Calculated properties

* AsO5ScSr (C2/c), 300 K: r2SCAN 50% quantile of the κ_L-weighted phonon frequency distribution 71 cm⁻¹, 90% quantile of the κ_L-weighted phonon frequency distribution 510 cm⁻¹
* orthoferrite YFO, 300 K: r2SCAN+U 50% quantile of the κ_L-weighted phonon frequency distribution 72 cm⁻¹, 90% quantile of the κ_L-weighted phonon frequency distribution 253 cm⁻¹
* MnO6PtTe (P-31c), 600 K: r2SCAN+U 50% quantile of the κ_L-weighted phonon frequency distribution 72 cm⁻¹, 90% quantile of the κ_L-weighted phonon frequency distribution 152 cm⁻¹
* Al4S7Sn (Pmn21), 600 K: r2SCAN 50% quantile of the κ_L-weighted phonon frequency distribution 32 cm⁻¹, 90% quantile of the κ_L-weighted phonon frequency distribution 152 cm⁻¹
* GaSbSe5Sr2 (Cmc21), 300 K: r2SCAN+rVV10 50% quantile of the κ_L-weighted phonon frequency distribution 35 cm⁻¹, 90% quantile of the κ_L-weighted phonon frequency distribution 107 cm⁻¹
* In3Se3Te (R-3), 300 K: r2SCAN+rVV10 50% quantile of the κ_L-weighted phonon frequency distribution 24 cm⁻¹, 90% quantile of the κ_L-weighted phonon frequency distribution 61 cm⁻¹
* Y2CoTiO6 (P21/c), at 600 K: r2SCAN+U 50% quantile of the κ_L-weighted phonon frequency distribution 63 cm⁻¹, 90% quantile of the κ_L-weighted phonon frequency distribution 226 cm⁻¹
* M-terbium orthotantalate, 300 K: r2SCAN 50% quantile of the κ_L-weighted phonon frequency distribution 66 cm⁻¹, 90% quantile of the κ_L-weighted phonon frequency distribution 277 cm⁻¹
* NOSe2Tb3 (C2/m), 300 K: r2SCAN 50% quantile of the κ_L-weighted phonon frequency distribution 51 cm⁻¹, 90% quantile of the κ_L-weighted phonon frequency distribution 144 cm⁻¹
* Ca2MnO6Sb (P-1), 600 K: r2SCAN+U 50% quantile of the κ_L-weighted phonon frequency distribution 78 cm⁻¹, 90% quantile of the κ_L-weighted phonon frequency distribution 303 cm⁻¹
* kappa-aluminium oxide, 300 K: r2SCAN 50% quantile of the κ_L-weighted phonon frequency distribution 110 cm⁻¹, 90% quantile of the κ_L-weighted phonon frequency distribution 308 cm⁻¹
* K2PaSe3 (C2/m), 300 K: r2SCAN+rVV10 50% quantile of the κ_L-weighted phonon frequency distribution 38 cm⁻¹, 90% quantile of the κ_L-weighted phonon frequency distribution 93 cm⁻¹
* Ca2O8Se3 (P-1), 300 K: r2SCAN 50% quantile of the κ_L-weighted phonon frequency distribution 38 cm⁻¹, 90% quantile of the κ_L-weighted phonon frequency distribution 163 cm⁻¹
* AlSbO4 (I41md), at 300 K: r2SCAN 50% quantile of the κ_L-weighted phonon frequency distribution 97 cm⁻¹, 90% quantile of the κ_L-weighted phonon frequency distribution 226 cm⁻¹
* FeGa2O12P3 (C2), 300 K: r2SCAN+U 50% quantile of the κ_L-weighted phonon frequency distribution 44 cm⁻¹, 90% quantile of the κ_L-weighted phonon frequency distribution 134 cm⁻¹
* MgGeTeO6 (P-31c), at 300 K: r2SCAN 50% quantile of the κ_L-weighted phonon frequency distribution 95 cm⁻¹, 90% quantile of the κ_L-weighted phonon frequency distribution 209 cm⁻¹
* rock-salt NbC (Fm-3m), at 300 K: r2SCAN 50% quantile of the κ_L-weighted phonon frequency distribution 157 cm⁻¹, 90% quantile of the κ_L-weighted phonon frequency distribution 204 cm⁻¹
* AsBaCaMgSb (Cmc21), 600 K: r2SCAN+rVV10 50% quantile of the κ_L-weighted phonon frequency distribution 40 cm⁻¹, 90% quantile of the κ_L-weighted phonon frequency distribution 101 cm⁻¹
* pyrochlore In2O7Pt2, 300 K: r2SCAN 50% quantile of the κ_L-weighted phonon frequency distribution 55 cm⁻¹, 90% quantile of the κ_L-weighted phonon frequency distribution 145 cm⁻¹
* InCrSbO6 (P42nm), at 300 K: r2SCAN+U 50% quantile of the κ_L-weighted phonon frequency distribution 79 cm⁻¹, 90% quantile of the κ_L-weighted phonon frequency distribution 181 cm⁻¹
* CdGeLi2O4 (Pmn21), 300 K: r2SCAN 50% quantile of the κ_L-weighted phonon frequency distribution 50 cm⁻¹, 90% quantile of the κ_L-weighted phonon frequency distribution 171 cm⁻¹
* AlCr3S8Zn2 (R-3m), 600 K: r2SCAN 50% quantile of the κ_L-weighted phonon frequency distribution 58 cm⁻¹, 90% quantile of the κ_L-weighted phonon frequency distribution 157 cm⁻¹
* FeGaLa2O6 (P21/c), 600 K: r2SCAN+U 50% quantile of the κ_L-weighted phonon frequency distribution 55 cm⁻¹, 90% quantile of the κ_L-weighted phonon frequency distribution 275 cm⁻¹
* potassium metastannate (Pnma), 300 K: r2SCAN 50% quantile of the κ_L-weighted phonon frequency distribution 67 cm⁻¹, 90% quantile of the κ_L-weighted phonon frequency distribution 472 cm⁻¹
* B19 MoRh (Pmma), 300 K: r2SCAN 50% quantile of the κ_L-weighted phonon frequency distribution 142 cm⁻¹, 90% quantile of the κ_L-weighted phonon frequency distribution 188 cm⁻¹
* TmBi2O4Cl (P4/mmm), at 600 K: r2SCAN 50% quantile of the κ_L-weighted phonon frequency distribution 61 cm⁻¹, 90% quantile of the κ_L-weighted phonon frequency distribution 335 cm⁻¹
* BaBiO(AsO4) (P-1), at 300 K: r2SCAN 50% quantile of the κ_L-weighted phonon frequency distribution 34 cm⁻¹, 90% quantile of the κ_L-weighted phonon frequency distribution 166 cm⁻¹
* InGaTeO6 (P-31c), at 300 K: r2SCAN 50% quantile of the κ_L-weighted phonon frequency distribution 75 cm⁻¹, 90% quantile of the κ_L-weighted phonon frequency distribution 174 cm⁻¹
* P4Sr5 (Cmce), 300 K: r2SCAN+rVV10 50% quantile of the κ_L-weighted phonon frequency distribution 38 cm⁻¹, 90% quantile of the κ_L-weighted phonon frequency distribution 118 cm⁻¹
* O8V3Zn (Iba2), 300 K: r2SCAN+U 50% quantile of the κ_L-weighted phonon frequency distribution 50 cm⁻¹, 90% quantile of the κ_L-weighted phonon frequency distribution 175 cm⁻¹
* Ba2S2SiTe2 (P21/m), 300 K: r2SCAN+rVV10 50% quantile of the κ_L-weighted phonon frequency distribution 31 cm⁻¹, 90% quantile of the κ_L-weighted phonon frequency distribution 71 cm⁻¹
* As4Ba2In2Sr (C2/m), 600 K: r2SCAN+rVV10 50% quantile of the κ_L-weighted phonon frequency distribution 36 cm⁻¹, 90% quantile of the κ_L-weighted phonon frequency distribution 90 cm⁻¹